First-principles data

an optimally tuned hybrid (PBE-based) predicts that SrCu2GeS4 in P3221 has a tuned share of exact exchange at short range of 26.1 % and a spread of the Wannier function that it's tuned on of 0.73 Å². an optimally tuned hybrid (PBE-based) predicts that Zr3Ni3Sb4 in I-43d has a tuned share of exact exchange at short range of 15.7 % and a spread of the Wannier function that it's tuned on of 5.59 Å². an optimally tuned hybrid (PBE-based) gives CsLaZnTe3 in Cmcm a tuned share of exact exchange at short range of 37.3 % and a spread of the Wannier function that it's tuned on of 3.38 Å². an optimally tuned hybrid (PBE-based) gives ZrOTe in P4/nmm a tuned share of exact exchange at short range of 27.0 % and a spread of the Wannier function that it's tuned on of 3.30 Å².